Task: estimate the r2SCAN result for Dy2NiSn6 in Cmmm.
Answer: DOS(E_F) 0.32 per eV per atom

Q: What does r2SCAN give for Ga2LaRu3 in P6/mmm?
A: The DOS(E_F) is 0.70 per eV per atom.

Task: estimate the r2SCAN result for Ni3SnY4 in Pmm2.
Answer: DOS(E_F) 0.79 per eV per atom

Task: estimate the r2SCAN+rVV10 result for Bi2Ca4Sn in C2/m.
Answer: DOS(E_F) 0.002 per eV per atom

Q: What does r2SCAN give for Au3Ba2In4Sb in P-4m2?
A: The DOS(E_F) is 0.39 per eV per atom.

Task: estimate the r2SCAN+rVV10 result for La3Sb2Sc in Immm.
Answer: DOS(E_F) 0.87 per eV per atom

Task: estimate the r2SCAN result for Au2Ge4Y3 in C2/m.
Answer: DOS(E_F) 0.40 per eV per atom

Task: estimate the r2SCAN result for Ag3La3Zn in C2/m.
Answer: DOS(E_F) 0.87 per eV per atom